DFT results

Crystal, Case, Functional, Remark, Back bonds broken per computational cell
"GaN(0001), with NH2 on three in four of the top Ga atoms and NH3 on the rest, after adsorbing 1.9 HF per nm²", 1.05 nm² cell, r2SCAN+rVV10, the polar slab has an unscreened field, 0
"initially bare W(100), after adsorbing 5.0 F per nm²", 0.80 nm² cell, r2SCAN+rVV10, r2SCAN+rVV10's magnetism here may be an artefact, 0
"Br-adsorbed GaAs(110) (θ = 5.9 Br/nm², initially adsorbate-free surface)", surface unit cell of 1.35 nm², r2SCAN+rVV10, "a rebuilt layer, which a real surface needn't reach", 8
"initially bare Rh(100), after adsorbing 0.9 I per nm²", 1.15 nm² cell, r2SCAN+rVV10, its electronic state is in doubt, 0
"initially bare rutile GeO2(110), after adsorbing 3.7 HCl per nm²", 1.07 nm² cell, r2SCAN+rVV10, sensitive to the slab's thickness, 0
clean adatom/rest-atom reconstructed Si(111)-(2×2) after uptake of 7.8 HF/nm², surface unit cell of 1.53 nm², r2SCAN+rVV10, "a rebuilt layer, which a real surface needn't reach", 12
"initially bare tetragonal SrTiO3(001), SrO-ended, after adsorbing 2.5 HBr per nm²", 1.21 nm² cell, r2SCAN+rVV10, -, 0
initially bare Si0.5Ge0.5(100)-p(2×2) with buckled dimers after adsorption of 4.9 Cl per nm², surface unit cell of 1.23 nm², r2SCAN+rVV10, one random arrangement of the alloy, 0